Computed values

Q: What does DFT (PBEsol) give for Hf0.5Zr0.5O2 (polar orthorhombic Pca2₁) doped with Sc on 6.25% of the cation sublattice and charge-balanced by vacancies on 1.56% of O sites ((001) thin film, +1% epitaxial strain, one Hf15Zr15Sc2O63 SQS supercell, lowest unconstrained path found for ferroelectric switching of 32 f.u.) (remark: not checked against measurements; the path passes a structure below both polar states)?
A: The barrier height for polarization switching is 19.2 meV per formula unit.

Q: What does HSE06 on r2SCAN+rVV10 geometries give for Pca2₁ ZrO2 with Gd on 3.12% and Nb on 3.12% of the cation sites (unstressed, one Zr30GdNbO64 SQS, uniform polarization inversion, SA-type oxygen displacement across the cation planes, Pbcm structure on the path) (remark: not checked against measurements)?
A: The barrier height for polarization switching is 160.4 meV per formula unit.

Q: What does DFT (PBEsol) give for HfO2 (polar orthorhombic Pca2₁) doped with Ba on 9.38% of the cation sublattice and charge-balanced by vacancies on 4.69% of O sites (no applied stress, one quasirandom Hf29Ba3O61 supercell, lowest-energy route found for polarity inversion of 32 f.u., path unconstrained) (remark: not checked against measurements; a more distorted form of the stress-free polar phase is lower)?
A: The barrier height for polarization switching is 3.2 meV per formula unit.

Q: What does HSE06 on r2SCAN+rVV10 geometries give for lutetium-doped wurtzite GaN (16.7% of cation sites) ((0001) thin film, +1% epitaxial strain, one Ga40Lu8N48 SQS supercell, lowest unconstrained path found for ferroelectric switching of 48 f.u.) (remark: not checked against measurements)?
A: The barrier height for polarization switching is 88.2 meV per formula unit.

Q: What does DFT (r2SCAN) give for polar orthorhombic (Pca21) HfO2 ((011) film at -3% biaxial strain, uniform polarization reversal with the polar and spacer layers swapping roles) (remark: not checked against measurements)?
A: The barrier height for polarization switching is 65.5 meV per formula unit and the P_s = ΔP/2 along the c axis is 58.3 μC/cm².

Q: What does DFT (r2SCAN) give for polar orthorhombic (Pca21) HfO2 with Ba on 3.12% of the cation sites and compensating vacancies on 1.56% of the O sites ((111) film at +2% biaxial strain, one quasi-random Hf31BaO63 cell, uniform polarization reversal through the tetragonal structure) (remark: not checked against measurements; the tetragonal structure is no minimum here, so the path may pass by others)?
A: The barrier height for polarization switching is 55.3 meV per formula unit, the energy of the switched state relative to the initial state, with the dopant sites unchanged is 33.8 meV per formula unit and the P_s = ΔP/2 along the c axis is 40.4 μC/cm².

Q: What does HSE06 on r2SCAN+rVV10 geometries give for Pca2₁ HfO2 with Y on 6.25% and Nb on 6.25% of the cation sites (no applied stress, one quasirandom Hf28Y2Nb2O64 supercell, lowest-energy route found for polarity inversion of 32 f.u., path unconstrained) (remark: not checked against measurements)?
A: The barrier height for polarization switching is 66.3 meV per formula unit.

Task: estimate the DFT (PBEsol) result for polar orthorhombic (Pca21) HfO2 with Ce on 12.5% of the cation sites, with the dopants filling adjacent cation planes in turn, normal to the polar phase's c axis (stress-free, Hf28Ce4O64 cell, uniform polarization reversal with the polar and spacer layers swapping roles) (remark: not checked against measurements; another path to the same state is lower).
Answer: barrier height for polarization switching 70.8 meV per formula unit

Q: What does DFT (r2SCAN) give for lanthanum-doped wurtzite Al0.75Sc0.25N (8.33% of cation sites) ((0001) thin film, 0% epitaxial strain, one Al32Sc12La4N48 SQS supercell, lowest unconstrained path found for ferroelectric switching of 48 f.u.) (remark: not checked against measurements)?
A: The barrier height for polarization switching is 58.8 meV per formula unit.

Task: estimate the HSE06 on r2SCAN+rVV10 geometries result for wurtzite AlN doped with 16.7% La on the cation sites, with the dopants aligned in continuous columns along the c axis (zero stress, Al40La8N48 supercell, lowest-energy unconstrained polarization switching path found for 48 formula units) (remark: not checked against measurements).
Answer: barrier height for polarization switching 80.0 meV per formula unit

Q: What does DFT (PBEsol) give for Sc- and F-doped o-HfO2 (Pca2₁), Sc on 3.12% of cation sites and F on 1.56% of anion sites (zero external stress, one special quasi-random Hf31ScO63F cell, domain-wall-free switching with interchange of the spacer and polar layers) (remark: not checked against measurements; another path to the same state is lower)?
A: The barrier height for polarization switching is 94.8 meV per formula unit.

Task: estimate the DFT (LDA) result for polar orthorhombic ZrO2 (space group 29) with a cation-site Ge fraction of 6.25% ((111) thin film, +1% epitaxial strain, one Zr30Ge2O64 SQS supercell, lowest unconstrained path found for ferroelectric switching of 32 f.u.) (remark: not checked against measurements; the path passes a structure below both polar states).
Answer: barrier height for polarization switching 7.0 meV per formula unit

Task: estimate the DFT (r2SCAN) result for La- and F-doped o-Hf0.5Zr0.5O2 (Pca2₁), La on 12.5% of cation sites and F on 6.25% of anion sites (no applied stress, one quasirandom Hf14Zr14La4O60F4 supercell, lowest-energy route found for polarity inversion of 32 f.u., path unconstrained) (remark: not checked against measurements).
Answer: barrier height for polarization switching 37.7 meV per formula unit

Q: What does HSE06 on r2SCAN+rVV10 geometries give for HfO2 (polar orthorhombic Pca2₁) doped with Al on 6.25% of the cation sublattice and charge-balanced by vacancies on 1.56% of O sites ((001) film, +2% biaxial strain, Hf30Al2O63 SQS cell, homogeneous polarization switching via the tetragonal phase) (remark: not checked against measurements; the path passes a structure below both polar states; the tetragonal structure is no minimum here, so the path may pass by others)?
A: The barrier height for polarization switching is 28.8 meV per formula unit.

Task: estimate the HSE06 on r2SCAN+rVV10 geometries result for La,Si-codoped polar orthorhombic (Pca2_1) Hf0.5Zr0.5O2 with La on 6.25% and Si on 3.12% of the cation sites and compensating vacancies on 1.56% of the O sites (unstressed, one Zr15Hf14La2SiO63 SQS, uniform polarization inversion, SA-type oxygen displacement across the cation planes, Pbcm structure on the path) (remark: not checked against measurements; includes an atom's hop to another site).
Answer: barrier height for polarization switching 167.1 meV per formula unit

Task: estimate the DFT (LDA) result for La,Y-codoped polar orthorhombic (Pca2_1) ZrO2 with La on 3.12% and Y on 3.12% of the cation sites and compensating vacancies on 1.56% of the O sites (no applied stress, one quasirandom Zr30LaYO63 supercell, lowest-energy route found for polarity inversion of 32 f.u., path unconstrained) (remark: not checked against measurements).
Answer: barrier height for polarization switching 27.0 meV per formula unit

Task: estimate the HSE06 on r2SCAN+rVV10 geometries result for gallium-doped wurtzite Al0.67Sc0.33N (16.7% of cation sites) (biaxially strained (-3%) (0001) film, single Al24Sc16Ga8N48 SQS, coherent polarization reversal through the layered hexagonal phase) (remark: not checked against measurements).
Answer: barrier height for polarization switching 491.8 meV per formula unit

Task: estimate the DFT (LDA) result for polar orthorhombic (Pca21) HfO2 with Bi on 12.5% of the cation sites and compensating vacancies on 3.12% of the O sites (stress-free, one quasi-random Hf28Bi4O62 cell, uniform polarization reversal through the tetragonal structure) (remark: not checked against measurements).
Answer: barrier height for polarization switching 58.9 meV per formula unit, energy of the switched state relative to the initial state, with the dopant sites unchanged 30.2 meV per formula unit and P_s = ΔP/2 along the c axis 43.5 μC/cm²

Q: What does DFT (LDA) give for wurtzite Al0.83Sc0.17N with La on 12.5% of the cation sites (stress-free, one quasi-random Al34Sc8La6N48 cell, uniform polarization reversal through the layered hexagonal structure) (remark: not checked against measurements)?
A: The barrier height for polarization switching is 150.1 meV per formula unit, the energy of the switched state relative to the initial state, with the dopant sites unchanged is 4.1 meV per formula unit and the P_s = ΔP/2 along the c axis is 112.7 μC/cm².

Q: What does DFT (LDA) give for Hf0.5Zr0.5O2 (polar orthorhombic Pca2₁) doped with Ca on 3.12% of the cation sublattice and charge-balanced by vacancies on 1.56% of O sites (biaxially strained (-2%) (111) film, single Zr16Hf15CaO63 SQS, coherent polarization reversal, O-crossing path through Pbcm (cation planes traversed)) (remark: not checked against measurements)?
A: The barrier height for polarization switching is 133.6 meV per formula unit, the energy of the switched state relative to the initial state, with the dopant sites unchanged is 1.3 meV per formula unit and the P_s = ΔP/2 along the c axis is 64.6 μC/cm².

Task: estimate the DFT (PBEsol) result for HfO2 (polar orthorhombic Pca2₁) doped with Be on 6.25% of the cation sublattice and charge-balanced by vacancies on 3.12% of O sites (no applied stress, one quasirandom Hf30Be2O62 supercell, lowest-energy route found for polarity inversion of 32 f.u., path unconstrained) (remark: not checked against measurements).
Answer: barrier height for polarization switching 39.2 meV per formula unit

Task: estimate the r2SCAN+rVV10 result for polar orthorhombic HfO2 (space group 29) with a cation-site Sn fraction of 3.12% (no applied stress, one quasirandom Hf31SnO64 supercell, lowest-energy route found for polarity inversion of 32 f.u., path unconstrained) (remark: not checked against measurements).
Answer: barrier height for polarization switching 60.7 meV per formula unit

Q: What does DFT (r2SCAN) give for scandium-doped wurtzite GaN (8.33% of cation sites) ((0001) thin film, -1% epitaxial strain, one Ga44Sc4N48 SQS supercell, lowest unconstrained path found for ferroelectric switching of 48 f.u.) (remark: not checked against measurements)?
A: The barrier height for polarization switching is 108.0 meV per formula unit.

Q: What does HSE06 on r2SCAN+rVV10 geometries give for wurtzite AlN with Sc on 41.7% of the cation sites, with the dopants confined to every second basal plane (stress-free, Al28Sc20N48 cell, lowest unconstrained path found for polarization reversal in 48 formula units) (remark: not checked against measurements)?
A: The barrier height for polarization switching is 66.4 meV per formula unit.

Task: estimate the DFT (r2SCAN) result for HfO2 (polar orthorhombic Pca2₁) doped with Al on 6.25% of the cation sublattice and charge-balanced by vacancies on 1.56% of O sites (σ = 0, Hf30Al2O63 SQS (one configuration), homogeneous P reversal through P4_2/nmc) (remark: not checked against measurements; the tetragonal structure is distorted).
Answer: barrier height for polarization switching 55.8 meV per formula unit, energy of the switched state relative to the initial state, with the dopant sites unchanged 36.4 meV per formula unit and P_s = ΔP/2 along the c axis 41.9 μC/cm²

Q: What does DFT (PBEsol) give for Sn-doped polar orthorhombic (Pca2_1) HfO2 with Sn on 3.12% of the cation sites and uncompensated vacancies on 3.12% of the O sites (σ = 0, Hf31SnO62 SQS (one configuration), homogeneous P reversal through P4_2/nmc) (remark: not checked against measurements)?
A: The barrier height for polarization switching is 49.1 meV per formula unit, the energy of the switched state relative to the initial state, with the dopant sites unchanged is 0.2 meV per formula unit and the P_s = ΔP/2 along the c axis is 50.3 μC/cm².

Task: estimate the HSE06 on r2SCAN+rVV10 geometries result for polar orthorhombic (Pca21) HfO2 with In on 12.5% of the cation sites and Ta on 12.5% of the cation sites (stress-free, one quasi-random Hf24In4Ta4O64 cell, uniform polarization reversal with oxygen crossing the cation planes, through Pbcm) (remark: not checked against measurements).
Answer: barrier height for polarization switching 182.0 meV per formula unit

Q: What does DFT (LDA) give for Pca2₁ ZrO2 with In on 6.25% and Nb on 6.25% of the cation sites (σ = 0, Zr28In2Nb2O64 SQS (one configuration), homogeneous P reversal through P4_2/nmc) (remark: not checked against measurements)?
A: The barrier height for polarization switching is 36.8 meV per formula unit, the energy of the switched state relative to the initial state, with the dopant sites unchanged is -0.9 meV per formula unit and the P_s = ΔP/2 along the c axis is 56.5 μC/cm².

Task: estimate the DFT (LDA) result for wurtzite AlN with Ca on 8.33% of the cation sites and Si on 8.33% of the cation sites ((0001) film at -2% biaxial strain, one quasi-random Al40Ca4Si4N48 cell, lowest unconstrained path found for polarization reversal in 48 formula units) (remark: not checked against measurements).
Answer: barrier height for polarization switching 85.7 meV per formula unit

Task: estimate the DFT (r2SCAN) result for Al- and F-doped o-Hf0.5Zr0.5O2 (Pca2₁), Al on 12.5% of cation sites and F on 6.25% of anion sites (σ = 0, Hf14Zr14Al4O60F4 SQS (one configuration), homogeneous P reversal through P4_2/nmc) (remark: not checked against measurements; a more distorted form of the stress-free polar phase is lower; the tetragonal structure is distorted).
Answer: barrier height for polarization switching 46.6 meV per formula unit, energy of the switched state relative to the initial state, with the dopant sites unchanged 34.3 meV per formula unit and P_s = ΔP/2 along the c axis 31.2 μC/cm²

Task: estimate the HSE06 on r2SCAN+rVV10 geometries result for Gd,Ge-codoped polar orthorhombic (Pca2_1) Hf0.5Zr0.5O2 with Gd on 6.25% and Ge on 3.12% of the cation sites and compensating vacancies on 1.56% of the O sites (zero external stress, one special quasi-random Zr15Hf14Gd2GeO63 cell, domain-wall-free switching with interchange of the spacer and polar layers) (remark: not checked against measurements).
Answer: barrier height for polarization switching 34.1 meV per formula unit

Q: What does DFT (r2SCAN) give for gadolinium-doped wurtzite Al0.75Sc0.25N (4.17% of cation sites) (cell relaxed to zero stress, single Al34Sc12Gd2N48 SQS, all units switched together via the layered hexagonal phase) (remark: not checked against measurements)?
A: The barrier height for polarization switching is 152.5 meV per formula unit and the energy of the switched state relative to the initial state, with the dopant sites unchanged is 8.4 meV per formula unit.